LDA run on Nb3VFe4Sb4 [P-43m] (remark: doubtful: it includes the strain energy of another functional's geometry) finished: energy of mixing from NbFeSb and VFeSb in the F-43m structure = 10.40 meV/atom